First-principles data

crystal, space group, theory, volume [Å³/atom]
PtTa₅, C2/m, PET-OMAD-S (machine-learned potential), 17.2